Computed values

crystal  symmetry  method  energy of formation [eV per atom]
BaMgInGa$_{3}$  P3m1  r2SCAN  -0.35